At the r2SCAN+rVV10 level, LiVP4O12·6H2O in P-1, triclinic shows a volume of 10 Å³/atom.